Task: estimate the r2SCAN+rVV10 result for ZrCl4 on bare t-W2N(001) (β-Mo2N structure type) (molecular adsorption, coverage 0.68 nm⁻²) (remark: the surface is metastable, as it has a lower form).
Answer: shortest bond from adsorbate Zr to surface W 2.93 Å, shortest bond from adsorbate Cl to surface W 2.50 Å and maximum adsorption-induced Zr–Cl bond length change 0.208 Å